Computed values

Crystal & Symmetry & Case & Functional & Remark & Volume [Å^3/atom] \\
\hline
monoclinic SrInClBr$_2$ & No. 11 & -2.4% biaxial strain in the (001) plane & GGA-PBEsol & - & 31.6 \\
MgMn2Au3 & P4/mmm & - & SevenNet-l3i5 (machine-learned potential) & not the ground state; doubtful: it relaxed to a cell whose proportions differ from the given one's by over 8% & 17.4 \\
Sr₂LaRuO₆ & P1̄ & - & SevenNet-l3i5+D3(BJ) (machine-learned potential) & not the ground state & 14.8 \\
triclinic Li$_2$MgSnSe$_3$S & No. 1 & - & N12 & - & 24.4 \\
tetragonal V$_2$Mn & No. 139 & - & r²SCAN & - & 12.1 \\
orthorhombic Bi$_2$TeO$_6$ & No. 68 & - & r²SCAN & - & 14.4 \\
orthorhombic LaAg$_4$In & No. 65 & - & PET-OMAD-S (machine-learned potential) & - & 21.2 \\
triclinic V$_{10}$NiPt & No. 2 & - & r²SCAN & - & 13.1 \\